Computed values

[r2SCAN on HSE06 geometries] zinc blende Si0.5Ge0.5, Ni atom occupying a Si lattice site, an ordered alloy, charge +1, spin 1/2, about C3v symmetry (remark: sensitive to the k-mesh): integrated spin density summed over all Ge sites = 0.34 electrons, integrated spin density summed over all Ni sites = 0.47 electrons, integrated spin density summed over all Si sites = 0.20 electrons
[r2SCAN on HSE06 geometries] alpha-quartz GeO2 [P3121], Si on Ge's site next to Y on Ge's site, charge 0, spin 1/2, about C1 symmetry (remark: a lower, rearranged state exists): integrated spin density summed over all Ge sites = -0.01 electrons, integrated spin density summed over all O sites = 1.02 electrons, integrated spin density summed over all Si sites = 0.00 electrons, integrated spin density summed over all Y sites = -0.01 electrons
[PBEsol on HSE06 geometries] m-zirconium(IV) oxide, pair made of a Ge atom occupying a Zr lattice site and an O vacancy, charge +1, spin 1/2, on the O site with 3 Zr at a mean 2.09 Å, about C1 symmetry (remark: this charge is never the stable one): integrated spin density summed over all Ge sites = 0.41 electrons, integrated spin density summed over all O sites = 0.51 electrons, integrated spin density summed over all Zr sites = 0.07 electrons